Simulation summary

1. Cu2SnBr6 (R-3), sheet, 1 layer: HSE06+D3 theoretical smallest direct gap 1.788 eV